First-principles data

rVV10 predicts that Ge$_2$SbInS$_5$ (space group P3m1) has a mass per unit volume of 4.410 g/cm³, an average nearest-neighbour interatomic distance of 2.689 angstrom, a unit cell dimension a of 3.910 angstrom, a c-axis lattice parameter of 15.42 angstrom and a mean first-shell distance at the S site of 2.763 angstrom.